First-principles data

Calculations on an O atom (in HO2; bonded to H and O, and to Hf of the surface; donating an H bond to O) of reacted H2O2 (split into HO2 (on Hf) and H (on O)) on bare monoclinic HfO2(001) (coverage 0.95 per nm²) with PBEsol ΔSCF on r²SCAN+rVV10 geometries (remark: its lab check passed, but had no case like this; the surface is metastable, as it has a lower form; other products may be lower; less sure, as electrons probably drifted into a level that the hole pulls down) yield an O 1s core ionization energy (relative to the vacuum level of the surface with no adsorbate, calibrated using one experimental peak) of 539.20 eV and an O 1s chemical shift referenced to the substrate's own O 1s line of 3.02 eV.